Calculated properties

β-Si3N4 (P63/m), P on Si's site next to P on Si's site, charge -2, C1 symmetry, local vibrational mode: the 2nd highest of 4 found about its light atoms, mostly of atoms other than the defect's P, in a phonon gap by HSE06 at r²SCAN's lattice (remark: its lab check passed, but had no case like this; further local modes may be missing) => harmonic wavenumber 827 cm-1
(NH2 + H)/AlN(10-10) at full coverage (one NH2 atop each surface Al, one H atop each surface N), band of the C-H stretch of CH3 bonded to N (the highest in wavenumber of 3 such; one mode per cell) at the reacting site after the step N-H* + Hf(NEtMe)4 → N-Hf(NEtMe)3* + HNEtMe, 0.9 nm² cell by r²SCAN+rVV10 (remark: noisy force constants; the product may have lower forms) => harmonic wavenumber 3139 cm-1, anharmonic wavenumber (Morse estimate) 3015 cm-1, harmonic wavenumber with D in place of H 2316 cm-1
Si(111)–OH at 100% coverage of the Si atop sites, band of the bend of OH bonded to Si (mixed with the motion of the slab's own bonds; 9 modes per cell), 1.2 nm² cell by r²SCAN+rVV10 (remark: an idealized termination) => harmonic wavenumber (intensity-weighted mean) 943 cm-1, harmonic wavenumber with D in place of H 697 cm-1
a-SiO2 with 4.1 surface OH sites per nm², band of the rock of CH3 bonded to Si (the highest in wavenumber of 3 such; 2 modes per cell) at the reacting site after the step O-H* + SiMe3(NMe2) → O-SiMe2(NMe2)* + CH4, 1.5 nm² cell by r²SCAN+rVV10 (remark: such values missed their lab check in r2SCAN+rVV10; one small patch, and a learned potential made the glass; noisy force constants; the product may have lower forms) => harmonic wavenumber (intensity-weighted mean) 845 cm-1, harmonic wavenumber with D in place of H 732 cm-1
monoclinic HfO2, Si–N defect pair (Si(Hf)–N(i)), charge +3, C1 symmetry, local vibrational mode: the 2nd highest of 4 by HSE06 at r²SCAN's lattice (remark: its lab check passed, but had no case like this) => harmonic wavenumber 985 cm-1
hydroxylated (0001) surface of α-Al2O3 at a bridging OH coverage of 15.3 nm⁻², band of the antisymmetric C-H stretch of CH3 bonded to O (one mode per cell) at the reacting site after the step O-H* + Hf(MeCp)2Me(OMe) → O-Hf(MeCp)2(OMe)* + CH4, 1.4 nm² cell by DFT (PBEsol) (remark: such values missed their lab check in r2SCAN+rVV10; the product may have lower forms) => harmonic wavenumber 2968 cm-1